formula & system & theory & remark & result \\
\hline
As vacancy near the Al2O3/cation-terminated In0.5Ga0.5As(001) interface & 4.9 Å into the In0.5Ga0.5As from interface 1, the upper cation-terminated (001) face of In0.5Ga0.5As against Al2O3 & HISS & one site in one model; one charge is only metastable; includes a wider rearrangement of the stack; the same calculation in HSE06 missed its lab check & ε(+3/+1) − E_VBM, In0.5Ga0.5As -0.10 eV; ε(+2/+1) − E_VBM, In0.5Ga0.5As -0.40 eV; ε(+1/0) − E_VBM, In0.5Ga0.5As 1.07 eV; ε(+1/-1) − E_VBM, In0.5Ga0.5As 1.04 eV; ε(0/-1) − E_VBM, In0.5Ga0.5As 1.02 eV; ε(-1/-2) − E_VBM, In0.5Ga0.5As 1.40 eV \\
H interstitial near the interface of pseudomorphic In0.5Ga0.5As with InP(001) & 3.1 Å into the In0.5Ga0.5As from interface 1, bonded to 1 As at charge +1, bonded to 1 Ga at charge -1 & HSE & one site in one model; one charge is only metastable; its depth differs with its charge; this method missed its lab check & ε(+1/-1) − E_VBM, In0.5Ga0.5As 0.79 eV; depth of the (+1/-1) level below the In0.5Ga0.5As conduction band minimum -0.27 eV; ε(+1/-1) − E_VBM, InP 1.25 eV; depth of the (+1/-1) level below the InP conduction band minimum 0.07 eV \\